We ran PET-OMat-S (machine-learned potential) on CoPd7 (I4/mmm) and found that its elastic constant C44 is 80.74 GPa, its Poisson's ratio (Hill average) is 0.348, its longitudinal speed of sound in a polycrystal is 4.498 km/s, its transverse speed of sound in a polycrystal is 2.174 km/s and its elastic Debye temperature is 295.9 K.